First-principles data

Calculations on Na3LiPtO4 (space group Cm) with HSE06 hybrid DFT yield an atomic volume of 13 A^3/atom.

With HSE06 hybrid DFT, we obtain for O at the N position (ON) in Co$_2$RhFeN (space group P2/m) (1/6 substitution) (remark: doubtful: it includes the strain energy of another functional's geometry) a substitution energy of -1.3 eV.